Calculated properties

1. methylated amorphous SiO2 with 2.8 Si-CH3/nm² and 1.4 OH/nm² (model of SiOCH), reaction O-H* + SiMe2(tBu)(NMe2) → O-SiMe2(tBu)* + HNMe2 (SiMe2(tBu)(NMe2) = (tert-butyl)(dimethylamino)dimethylsilane), in-plane cell area 1.45 nm²: ωB97M-V//r2SCAN+rVV10 (remark: r2SCAN+rVV10 missed its lab check on barriers; one patch of a glass that a learned potential made; the slab may have a lower form) activation barrier (from the adsorbed state) 0.50 eV, transition-state energy (relative to the separated reactants) -0.35 eV
2. Si(111) with every top Si atom bearing a single Cl, etch step Cl(g) → Cl (on the site's own Si), with the surface's Si-Si and Si-Si (the named bond) parted (the first reaction of Cl• near the Si-Si back bond of (*Si)2SiCl2; once the site has reacted with 1 Cl2), 1.15 nm² slab cell: RPBE//r2SCAN+rVV10 (remark: r2SCAN+rVV10 missed its lab check on barriers; an adsorbed atom starts beneath the surface; another bond may react more easily; includes the strain of a crowded layer; semilocal DFT tends to lower or remove radicals' barriers) activation barrier (from the adsorbed state) 0.55 eV
3. amorphous Si3N4 with surface densities of 4.3 NH2 and 4.3 NH per nm², reaction phenol → OPh* + H* (by O-H scission, opening one of the surface's Si-N bonds), in-plane cell area 1.16 nm²: HSE06-D3(BJ)//r2SCAN+rVV10 (remark: r2SCAN+rVV10 missed its lab check on barriers; its edge-sharing tetrahedra may be unusually reactive; one patch of a glass that a learned potential made; the slab has a lower form) activation barrier (from the adsorbed state) 1.25 eV, transition-state energy (relative to the separated reactants) 0.07 eV
4. Si(110) surface covered with adsorbed hydrogen, reaction H* + H* → H2(g) (recombinative desorption) at two bonded surface atoms (Si-H and Ge-H), in-plane supercell area 1.25 nm²: HSE06-D3(BJ)//r2SCAN+rVV10 (remark: r2SCAN+rVV10 missed its lab check on barriers; a higher saddle may lie on the way; other bonds change too; the surface rearranged as it relaxed) activation barrier 2.45 eV, reverse barrier (from the adsorbed products) 0.69 eV
5. bare TiN(100) slab, reaction [C2H3O2]* + WCl5 → Cl* + [C2H3O2]WCl4* at a full inhibitor layer of acetic acid (bound by AcOH → C2H3O2* + ½ H2; 5.6 per nm²), in-plane cell area 1.78 nm²: rev-vdW-DF2//r2SCAN+rVV10 (remark: not checked against measurements; an unconfirmed saddle; the adsorbed precursor is ionized, so this holds only at about one per cell) activation barrier (from the adsorbed state) 0.95 eV